Calculated properties

When an O atom (bonded to 2 Ga and 1 Zn at 1.82 to 2.01 Å) in amorphous In-Ga-Zn oxide (In:Ga:Zn = 1:3:6) (defect-free, quenched sample 3) is calculated with r2SCAN (remark: such values missed their lab check; a learned potential made the glass), the ¹⁷O quadrupolar coupling constant C_Q is 4.77 MHz and the asymmetry η_Q of the quadrupole coupling tensor is 0.45. When gaseous TeO⁺ (doublet, cation of: tellurium monoxide) is calculated with ωB97X-D3(BJ), the zero point energy (ZPE) is 0.062 eV and the ω_e is 1005 1/cm. When the reaction O-H* + Zr(NMe2)4 → O-Zr(NMe2)3* + HNMe2 (first ligand exchange) on α-Al2O3(0001), hydroxylated, 15.3 bridging OH groups/nm² (1.37 nm² supercell) is calculated with RPBE//r2SCAN+rVV10 (remark: not checked against measurements; includes a rearrangement after desorption), the desorption energy E_des (gaseous product) is -1.36 eV. We ran PBE0-D3(BJ) on gaseous Mo(NtBu)2(OH)2 and found that its R(Mo-N), central atom-ligand is 1.726 angstrom, its R(Mo-O), central atom-ligand is 1.909 angstrom, its IAO charge on the central Mo is 1.56 e and its Bader charge of the central Mo atom is 2.44 e. We ran PBEsol (partly with r2SCAN force constants) + T-matrix and Boltzmann transport on H at the P position in zinc-blende AlP (neutral charge state, relaxed off-site H, interstitial-vacancy-like configuration) (remark: the same calculation in r2SCAN missed its lab check) and found that its lattice thermal conductivity at 300 K for a defect concentration of 1 × 10¹⁷ cm⁻³ is 82.3 W/m-K, its 300 K lattice thermal conductivity at a defect density of 1E18 cm-3 is 79.3 W/m-K, its lattice thermal conductivity κ_l (300 K, 1e19 defects/cm³) is 63.4 W/m-K, its phononic thermal conductivity at 300 K with 1 × 10²⁰ defects per cubic centimeter is 31.6 W/m-K and its lattice thermal conductivity at 300 K for a defect concentration of 1 × 10²¹ cm⁻³ is 10.6 W/m-K. When the gas-phase reaction RuF5 + H2 → RuHF4 + HF is calculated with transition-state theory on ωB97M(2)//PBE0-D3(BJ) (remark: not checked against measurements; oxidative addition wasn't searched), the log10 of the effective first-order rate constant in s⁻¹ for 100 Pa of coreactant at 200 °C is -1.5, the log10 of the effective first-order rate constant in s⁻¹ for 100 Pa of coreactant at 300 °C is -0.5 and the log10 of the effective first-order rate constant in s⁻¹ for 100 Pa of coreactant at 400 °C is 0.1. When the reaction Ru(acac)* → Ru(CH3C(O)CHC(CH2)O)* + H* on Ru(0001) (acac: acetylacetonate) is calculated with optB88-vdW//rev-vdW-DF2 (remark: the same calculation in rev-vdW-DF2 missed its lab check), the forward activation barrier from the adsorbed reactant is 0.43 eV. We ran transition-state theory on rev-vdW-DF2//r2SCAN+rVV10 on SiH3Cl adsorbed on amorphous Si2N2O functionalized with NH2 at 1.7/nm², OH at 3.4/nm² and NH at 3.4/nm² (surface cell area 1.18 nm²) (remark: not checked against measurements; one patch of a glass that a learned potential made; the slab has a lower form) and found that its log10 of the molecular desorption rate constant in s⁻¹ at 150 °C is 12.5. We ran a mean-field microkinetic model on optB88-vdW//rev-vdW-DF2 (worse than guessing on published processes) on Rh-on-Rh(111) thermal ALD (Rh(EtCp)(chd) → O3 → H2) (doses: 10 Pa for 2 s then 100 Pa for 10 s then 100 Pa for 10 s, with 5 s purges, chd: 1,3-cyclohexadiene) (remark: this model missed its lab check; the model has no sink for the precursor's carbon, so any that stays limits growth; self-limited growth) and found that its net Rh deposition per ALD cycle at 200 °C is 2.6 atoms/nm², its net Rh deposition per ALD cycle at 300 °C is 2.1 atoms/nm² and its net Rh deposition per ALD cycle at 400 °C is 1.5 atoms/nm². When Cl on O's site in beta-Ga2O3 (space group C2/m) (in its lowest form at each charge) is calculated with r2SCAN (remark: not checked against measurements), the lowest eigenvalue of the elastic dipole tensor in charge state +1, with the Fermi level at the VBM (positive for lattice expansion) is 8.5 eV, the intermediate principal value of the elastic dipole tensor (positive = expansive) for charge state +1, Fermi level at the VBM is 11.0 eV and the P_1 in the +1 charge state for E_F = E_v (elastic dipole principal values ordered P_1 ≥ P_2 ≥ P_3, positive for dilatation of the crystal) is 14.8 eV. When Hf0.5Zr0.5O2 in the polar orthorhombic Pca2_1 structure with Gd replacing 3.12% and Sc replacing 3.12% of the cations, charge-balanced by vacancies on 1.56% of the O sites (fully relaxed (zero stress), one Hf15Zr15GdScO63 SQS realization, single ferroelectric domain, Voigt axes 1 ∥ long lattice vector and 3 ∥ P counted from fluorite) is calculated with HSE06 (remark: not checked against measurements), the second-order elastic constant C11 is 353 GPa, the second-order elastic constant C22 is 398 GPa, the second-order elastic constant C33 is 398 GPa, the second-order elastic constant C23 is 129 GPa, the second-order elastic constant C13 is 106 GPa and the second-order elastic constant C12 is 138 GPa. When an O atom (bonded to 1 Ga and 2 Zn; to 1 In, 1 Ga and 2 Zn without the defect; 3.15 Å from the defect) at an O vacancy (charge +2; the missing O was bonded to 1 In, 1 Ga and 2 Zn; nearest metals Zn at 2.6 Å, Zn at 2.9 Å, Ga at 3.1 Å, In at 3.1 Å and In at 3.4 Å) in amorphous In-Ga-Zn oxide (In:Ga:Zn = 3:1:2) is calculated with HSE06 on r2SCAN geometries (remark: such values missed their lab check; a learned potential made the glass; includes a lasting rearrangement of the glass), the ¹⁷O quadrupolar coupling constant C_Q is 4.65 MHz. When B at the In position in indium arsenide (InAs) (1e20 neutral defects per cm³ at 300 K, in the relaxation time approximation) is calculated with HSE06 (partly with r2SCAN force constants) + T-matrix and Boltzmann transport (remark: the same calculation in r2SCAN missed its lab check), the ν at 50% cumulative κ_L is 0.98 THz and the mean free path below which phonons carry 50% of the heat is 440 nm. When aqueous-phase [Cu(C3H4N2)(OH)(H2O)3]+ (square pyramidal, doublet, ligand bound by 1 ring N, protonated at ring N; ligand, in any protonation state: pyrazole) is calculated with ωB97M-V/SMD//B3LYP-D4 with 12 explicit outer waters, the total outer-water charge (IAO) is 0.18 e. We ran vdW-DF2 on acetic acid adsorbed on bare θ-TaN(0001), ending in Ta (coverage 1.12 per nm², reacted: split into C2H3O (on Ta), O (on Ta) and H (on Ta), 1 C-O and 1 O-H bonds opened) (remark: the same calculation in r2SCAN+rVV10 missed its lab check; the surface is metastable, as it has a lower form; other products may be lower) and found that its E_ads for reactive adsorption from the gas phase (negative if exothermic) is -6.17 eV. We ran PBEsol on HSE06 geometries on W on Hf's site in monoclinic HfO2 (space group P21/c) (charge -1, spin 3/2, about C1 symmetry, nucleus: O with 3 Hf at 2.12 to 2.26 Å and 1 W at 2.22 Å, 2.22 Å from the atom with the most spin) and found that its ¹⁷O hyperfine coupling (A_xx + A_yy + A_zz)/3 is -2.62 MHz, its anisotropic part b of the ¹⁷O hyperfine interaction (A∥ = a_iso + 2b) is 1.51 MHz, its ¹⁷O NQCC is -1.17 MHz and its net spin within the atom's Voronoi cell is 0.085 electrons.